Calculated properties

As2BaO8Ti (space group P-3) was studied in HSE06+BSE, where its binding energy of the lowest direct exciton equals 1.063 eV, its energy of the lowest bright exciton equals 4.138 eV and its refractive index at 589 nm with excitons equals 2.054. AlGaK4Li2P4 (space group I222) (-1.5% biaxial strain in the (001) plane) was studied in HSE06, where its longest distance from Ga to its first shell of neighbours equals 2.431 Å and its strain normal to the (001) plane equals 1.293 %. Within PET-MAD-S 1.6 (machine-learned potential), Pb4Po3Te (space group Pm-3m) (remark: without LO-TO splitting) is found to have a top optical phonon of 41 cm⁻¹. Within r2SCAN, AgHRaS (space group P4/nmm) is found to have an energy of formation of -0.87 eV per atom. Within WC, Tl4CdHgTe4 (thallium cadmium mercury telluride) (space group P2/m) is found to have a calculated band gap of 0.00 eV. Within OFR2, RbPbRhF6 (rubidium lead rhodium fluoride) (space group F-43m) is found to have a volume of 14.4 Å³ per atom. TiNbSn2As2 (titanium niobium tin arsenide) (space group P4mm) was studied in LAK, where its density of states within about 0.2 eV of the Fermi level equals 0.281 states/eV per atom. VAu3 (space group I4/mmm) was studied in PBEsol (remark: not the ground state), where its elastic constant C12 equals 142.7 GPa, its elastic constant C13 equals 149.8 GPa, its elastic constant C33 equals 196.9 GPa, its elastic constant C44 equals 73.86 GPa, its largest spin moment on one atom equals 2.015 μB and its Poisson's ratio (Hill average) equals 0.374.